Simulation summary

cubic Lu2IrPd (Fm-3m) / anisotropic Eliashberg theory in PBEsol / anisotropic Eliashberg T_c: 0.0 K
orthorhombic PbInBr3 (Cmcm) / r2SCAN meta-GGA / magnetic moment: 0.00 μ_B/atom
TcSiP (Cm) / PBEsol, fully quasi-harmonic / PBEsol orientation-averaged coefficient of linear thermal expansion α at 300 K in the full quasiharmonic approximation: 6.3 10⁻⁶/K
Na3Ba3Bi2Sb (P-62m) / HSE06 hybrid DFT / calculated band gap: 1.17 eV
cubic rubidium aluminate (RbAlO2) (Fd-3m) / r2SCAN meta-GGA / formation enthalpy: -2.75 eV/atom
rhombohedral SnGeO3 (R-3) / perturbation theory for the dielectric response (r2SCAN) / high-frequency relative permittivity used in polaron modelling: 4.44
tetragonal Pt3SbP (P4mm) / r2SCAN meta-GGA / calculated band gap: 0.00 eV
MgSbO(BO3) (Pnma) / HSE06 hybrid DFT / atomic volume: 13.2 Å³ per atom
orthorhombic LaPdCd2 (Cmcm) / GGA-PBEsol / phonon-limited TCR at 300 K: 0.34 % per K
tetragonal ZrTi2Os3 (P4/mmm) / r2SCAN meta-GGA / calculated band gap: 0.00 eV
orthorhombic ZrFeSi (Pnma) / GGA-PBE / atomic volume: 14.9 Å³ per atom
trigonal SrLaPt2Sb2 (P-3m1) / r2SCAN meta-GGA / phonon-limited electrical resistivity at 300 K in the lowest-resistivity direction: 18.39 uOhm cm / ratio of the largest to the smallest principal resistivity: 100.25 / phonon-limited resistivity at 77 K from the Ziman formula (r2SCAN): 5.78 uOhm cm / temperature coefficient of resistivity (TCR) due to electron-phonon scattering at 300 K, calculated with r2SCAN: 0.345 % per K / Drude mean free time of electrons at 300 K from the r2SCAN functional: 14.5 fs / intraband plasma energy at the r2SCAN level: 3.51 eV
monoclinic Cs3Pb2F7 (Pc) / r2SCAN meta-GGA / formation enthalpy: -2.73 eV/atom
monoclinic ordered Hf0.5Zr0.5Se0.5S2.5 (Pm) / r2SCAN, averaged at 300 K / ⟨m_h*⟩: 1.57 m₀
anti-Ruddlesden–Popper Ca4Bi2O / DD-r2SCANH with spin-orbit coupling / difference between the lowest direct and fundamental band gaps (E_dir − E_g) in DD-r2SCANH: 0.32 eV
trigonal Zr3NbGa2 (P-3m1) / isotropic Eliashberg theory in PBEsol / T_c (isotropic Migdal–Eliashberg): 4.4 K
orthorhombic Cu(AsF6)F (Imma) / r2SCAN meta-GGA / formation enthalpy: -2.13 eV/atom
Sc3Ni15Rh5P6 (R3m) / r2SCAN meta-GGA / ρ: 7.99 g/cc / decomposition energy (negative if stable): -10 meV per atom / cohesive energy (E_coh): 5.14 eV/atom / DOS at E_F: 0.57 per eV per atom
PtAlSi (Pnma) / r2SCAN meta-GGA / formation enthalpy: -0.79 eV/atom
orthorhombic ThCuSn (Imm2) / r2SCAN meta-GGA / ρ: 9.61 g/cc / decomposition energy (negative if stable): 20 meV per atom / cohesive energy (E_coh): 4.86 eV/atom / DOS at E_F: 0.59 per eV per atom
hexagonal Zr5AlPb3 (P63/mcm) / r2SCAN meta-GGA / magnetic moment: 0.00 μ_B/atom
tetragonal YScAu2Sn2 (P-4m2) / HSE06 hybrid DFT / calculated band gap: 0.25 eV
orthorhombic Ca2Ti3O8 (Cmm2) / r2SCAN meta-GGA / magnetic moment: 0.00 μ_B/atom
orthorhombic Na2Ca3AgAs3 (Amm2) / a calculation of effective masses (r2SCAN on HSE06's structure, without spin-orbit coupling) / hole effective mass in the lightest direction: 0.16 m₀ / hole effective mass in the heaviest direction: 2.12 m₀ / vertical energy spacing from the valence band edge to the next band below: 0.39 eV / minimum CB to CB+1 separation ΔE_min around the CBM: 0.32 eV / minimum splitting between the top two valence bands near the VBM: 0.30 eV / larger of the average electron and hole effective masses in r2SCAN: 0.39 m₀
monoclinic WTeO5 (P21) / HSE06 hybrid DFT / calculated smallest direct band-gap energy E_g,dir: 3.59 eV
monoclinic Na2Zn(N3)4 (C2/m) / HSE06 hybrid DFT / calculated band gap: 4.04 eV
tetragonal Li3AlP2 (P-4m2) / r2SCAN+rVV10 / atomic volume: 15.2 Å³ per atom
tetragonal RbBrF (I4/mmm) / r2SCAN+rVV10 / magnetic moment: 0.00 μ_B/atom
La2SI (R-3m) / isotropic Eliashberg theory in PBEsol / T_c (isotropic Migdal–Eliashberg): 0.9 K
orthorhombic Cs3AgSi4 (Pmmn) / r2SCAN meta-GGA / atomic volume: 35.7 Å³ per atom
cubic Cs2AgRhF6 (Fm-3m) / r2SCAN+rVV10 / ω_max(Γ) without LO-TO splitting: 498 1/cm / frequency ω of the phonon with the highest Raman intensity: 498 1/cm / Raman scattering efficiency of the strongest peak above 50 cm⁻¹: 3402.9 10⁻⁹ per cm and steradian / Raman efficiency summed over all non-longitudinal modes above 50 cm⁻¹: 4673.3 10⁻⁹ per cm and steradian / area of the dominant Raman line normalised to that of the whole spectrum: 73 %
LiBiTe2 (R-3m), temperature: 300, doping: 19 / a relaxation time of 10 fs in r2SCAN / power factor S²σ at optimal electron doping at 300 K for a relaxation time of 10 fs: 36.3 μW/(cm K²) / (S²σ)_max for hole doping (CRTA, τ = 10 fs, T = 300 K): 44.3 μW/(cm K²)